Calculations on Ga2SeTe in P-6m2 (biaxially strained by +2.4% in the (0001) plane, cell otherwise fixed) with PBE+D3(BJ) (remark: without LO-TO splitting) yield a highest zone-center phonon frequency of 282 cm⁻¹.
Calculations on AlAsPY in R3m with PET-OMAD-S (machine-learned potential) (remark: without LO-TO splitting) yield a highest zone-center phonon frequency of 398 cm⁻¹.